* ZnGeO3 [P21/m]: HSE06+D3 average Zn-site bond length (5 nearest neighbors) 2.047 Å